crystal  space group  system  method  remark  result
Ga2ScAl3N4P2  Cm  +2% biaxial strain in the (001) plane  HSE06 hybrid DFT  -  lattice constant a 18.04 Å; b lattice parameter 3.529 Å; lattice constant c 5.542 Å; calculated density 3.607 g/cc; avg. NN distance r$_{NN}$ 2.014 Å; minimum first-shell coordination distance d$_{min}$ of Sc 2.082 Å
V$_3$NbGe$_8$  Immm  -  SOGGA11  -  DOS within ~0.4 eV of E$_F$ 0.460 states/eV per atom
rock-salt tin monophosphide  Fm-3m  -  AM05  -  DOS within ~0.2 eV of E$_F$ 0.320 states/eV per atom; Fermi velocity averaged over the Fermi surface 13.93 10⁵ m/s
WC-type ruthenium monoboride  -  +0.8% uniaxial strain along [11-20]  r2SCAN meta-GGA  -  mean strain normal to the load axis -0.183 %
Al$_2$Ga$_2$Sc$_3$N$_7$  R3m  +2.4% uniaxial strain along [11-20], other dimensions held  HSE06 hybrid DFT  doubtful  m$_e$* 0.43 m0
Sc$_2$Pr$_2$PbO$_7$  I4/mmm  at 4 GPa  GGA-PBEsol  -  DOS within ~0.4 eV of E$_F$ 0.983 states/eV per atom; spin polarisation near the Fermi level 97.66 %; largest single-site spin moment (m$_{max}$) 1.867 μB
VSnS$_2$Se$_2$  P-3m1  -  r2SCAN+rVV10  -  DOS within ~0.2 eV of E$_F$ 0.279 states/eV per atom; spin polarisation near the Fermi level 84.93 %; largest single-site spin moment (m$_{max}$) 1.374 μB; orbital moment of the most magnetic element -0.032 μB
C$_6$H$_{16}$O$_4$P$_2$  P-1  at 8 GPa  HSE06+D3  doubtful  hole effective mass (harmonic mean over directions) 1.243 m0